Calculated properties

MEAM (force field) run on MnFe8 (space group I4/mmm), (110) surface, 17.7 Å film finished: surface energy per unit area = 2.34 J/m^2